formula & symmetry & theory & result \\
\hline
Ca3Ga2N4 & C2/m & r²SCAN & root-mean-square displacement of Ca along one axis at 0 K 0.046 Å; root-mean-square displacement of Ga along one axis at 0 K 0.038 Å; root-mean-square displacement of N along one axis at 0 K 0.056 Å \\
orthorhombic Bi$_{3}$InS$_{6}$ & Cmc2$_{1}$ & r²SCAN+rVV10 & root-mean-square displacement of Bi along one axis at 0 K 0.041 Å; root-mean-square displacement of In along one axis at 0 K 0.043 Å; root-mean-square displacement of S along one axis at 0 K 0.056 Å \\
ErRu₂Ge₂ & I4/mmm & r²SCAN & root-mean-square displacement of Er along one axis at 0 K 0.038 Å; root-mean-square displacement of Ru along one axis at 0 K 0.034 Å; root-mean-square displacement of Ge along one axis at 0 K 0.037 Å \\
monoclinic NiSn(PO$_{4}$)$_{2}$ & P2$_{1}$/m & r²SCAN+U & root-mean-square displacement of Ni along one axis at 0 K 0.042 Å; root-mean-square displacement of Sn along one axis at 0 K 0.031 Å; root-mean-square displacement of P along one axis at 0 K 0.039 Å; root-mean-square displacement of O along one axis at 0 K 0.055 Å \\
pyrochlore Tl$_{2}$Pt$_{2}$O$_{7}$ & - & r²SCAN & root-mean-square displacement of Tl along one axis at 0 K 0.030 Å; root-mean-square displacement of Pt along one axis at 0 K 0.023 Å; root-mean-square displacement of O along one axis at 0 K 0.051 Å \\
rhombohedral MgFe$_{2}$SnO$_{6}$ & R3 & r²SCAN+U & root-mean-square displacement of Mg along one axis at 0 K 0.049 Å; root-mean-square displacement of Fe along one axis at 0 K 0.038 Å; root-mean-square displacement of Sn along one axis at 0 K 0.030 Å; root-mean-square displacement of O along one axis at 0 K 0.052 Å \\
SrSbF7 & P-1 & r²SCAN & root-mean-square displacement of Sr along one axis at 0 K 0.043 Å; root-mean-square displacement of Sb along one axis at 0 K 0.037 Å; root-mean-square displacement of F along one axis at 0 K 0.070 Å \\
Ni2In-type Zr$_{2}$Al & - & r²SCAN & root-mean-square displacement of Zr along one axis at 0 K 0.038 Å; root-mean-square displacement of Al along one axis at 0 K 0.052 Å \\
orthorhombic calcium borohydride diammoniate & Pbcn & r²SCAN+rVV10 & root-mean-square displacement of Ca along one axis at 0 K 0.058 Å; root-mean-square displacement of B along one axis at 0 K 0.082 Å; root-mean-square displacement of N along one axis at 0 K 0.083 Å; root-mean-square displacement of H along one axis at 0 K 0.172 Å \\
MgAgAs-type LuPtSb & - & r²SCAN & root-mean-square displacement of Lu along one axis at 0 K 0.031 Å; root-mean-square displacement of Pt along one axis at 0 K 0.031 Å; root-mean-square displacement of Sb along one axis at 0 K 0.033 Å \\
cubic spinel Zn2GeO4 & Fd-3m & r²SCAN & root-mean-square displacement of Zn along one axis at 0 K 0.041 Å; root-mean-square displacement of Ge along one axis at 0 K 0.033 Å; root-mean-square displacement of O along one axis at 0 K 0.053 Å \\
Gd3(BO3)2F3 & C2/c & r²SCAN & root-mean-square displacement of Gd along one axis at 0 K 0.031 Å; root-mean-square displacement of B along one axis at 0 K 0.051 Å; root-mean-square displacement of O along one axis at 0 K 0.054 Å; root-mean-square displacement of F along one axis at 0 K 0.064 Å \\
monoclinic NaLiNi(PO$_{4}$)F & P2$_{1}$/c & r²SCAN+U & root-mean-square displacement of Na along one axis at 0 K 0.068 Å; root-mean-square displacement of Li along one axis at 0 K 0.084 Å; root-mean-square displacement of Ni along one axis at 0 K 0.040 Å; root-mean-square displacement of P along one axis at 0 K 0.040 Å; root-mean-square displacement of O along one axis at 0 K 0.059 Å; root-mean-square displacement of F along one axis at 0 K 0.059 Å \\
tetragonal CaCu$_{2}$O$_{4}$ & I4$_{1}$/a & r²SCAN & root-mean-square displacement of Ca along one axis at 0 K 0.046 Å; root-mean-square displacement of Cu along one axis at 0 K 0.036 Å; root-mean-square displacement of O along one axis at 0 K 0.054 Å \\
monoclinic Sr$_{2}$CaAl$_{2}$P$_{4}$ & C2/m & r²SCAN & root-mean-square displacement of Sr along one axis at 0 K 0.046 Å; root-mean-square displacement of Ca along one axis at 0 K 0.050 Å; root-mean-square displacement of Al along one axis at 0 K 0.052 Å; root-mean-square displacement of P along one axis at 0 K 0.051 Å \\
orthorhombic CaBi$_{2}$S$_{4}$ & Pnma & r²SCAN+rVV10 & root-mean-square displacement of Ca along one axis at 0 K 0.055 Å; root-mean-square displacement of Bi along one axis at 0 K 0.037 Å; root-mean-square displacement of S along one axis at 0 K 0.055 Å \\